First-principles data

Formula; Space group; System; Method; Theoretical band gap E_g [eV]; observed
CdLi2Se4Si; #82; -; r2SCAN meta-GGA; 2.94; -
Cs4Pt2S2SeTe; #8; under 2 GPa pressure; HSE06 hybrid DFT; 2.08; -
Ac2O3; #164; -; optB88-vdW; 3.68; -
BaMgSr; #74; -; LAK; 0.00; -
Bi2Cs2O5; #1; uniaxially strained by -2.25% along [100], zero transverse strain; DFT (PBEsol); 1.76; -
CrB-type ScSi; -; -2% axial strain in the [010] direction; HSE06 hybrid DFT; 0.00; unstrained ScSi (Cmcm): band gap = 0 eV (metallic, no gap)
CuInMn2S4; #121; lattice parameters set to CuMn2InSe4 values; B3LYP; 2.21; -
S3TeZn4; #160; -; vdW-DF3-opt2; 0.17; -
AlGaN3Sc; #156; +0.5% axial strain in the [1-100] direction; M06-SX; 2.86; -
CoGa2; P4/mmm; +1% biaxial strain in the (110) plane; r²SCAN+rVV10; 0.00; -
As2Bi2CdHg; #6; -; HSE06 hybrid DFT; 0.00; -
As2BaHgSr; #36; -; r²SCAN0+SOC; 1.38; -
Al3GaP3Sb; #38; lattice parameters set to GaAl3P3As values; HSE06 hybrid DFT; 0.78; -
Cd3MgSeTe3; #25; -2% axial strain in the [010] direction; HSE06 hybrid DFT; 1.65; -
BCo2NiY; #123; lattice parameters set to YRh2NiB values; HISS; 0.00; -
SnZrF6; R-3; -; evGW0@r²SCAN; 7.85; -